Computed values

According to DFT (r2SCAN), a (013) slab of La₂N₃Ru (Immm) has a vacuum work function of 3.53 eV. At the DFT (r2SCAN) level, a (101) slab of CNTa₂ (I4₁/amd) shows a vacuum work function of 3.23 eV. At the DFT (r2SCAN) level, a (061) slab of CoLaSi₂ (Cmcm) shows a vacuum work function of 3.54 eV. According to DFT (r2SCAN), the (211) surface of Mo2Si (I4/mcm) has a vacuum work function of 4.48 eV. According to DFT (PBEsol), a (210) slab of BaO₃Ta (Pm3̄m) has a vacuum work function of 2.19 eV. At the r2SCAN+rVV10 level, the (061) surface of Zn2SnSb2 (Cmcm) shows a vacuum work function of 4.76 eV. At the DFT (r2SCAN) level, the (107) surface of V5Pd2Au4 (I4/mmm) shows a vacuum work function of 4.06 eV. At the DFT (r2SCAN) level, a (112̄0) slab of BOs₃Pa (P6̄m2) shows a vacuum work function of 4.36 eV. At the DFT (r2SCAN) level, a (101) slab of CoPd₅Si₂ (P2₁/m) shows a vacuum work function of 4.57 eV. According to DFT (r2SCAN), the (102) surface of LaNi2As2 (I4/mmm) (no spin) has a vacuum work function of 4.07 eV. As measured, NiSi (Pnma) has a work function of 4.84 eV (approximate value). At the DFT (r2SCAN) level, a (012) slab of MnP-type nickel monosilicide (Pnma) (non-spin-polarized) shows a vacuum work function of 4.67 eV. According to DFT (r2SCAN), a (101̄0) slab of Al₃Ca₂Mn (P6₃/mmc) has a vacuum work function of 2.99 eV.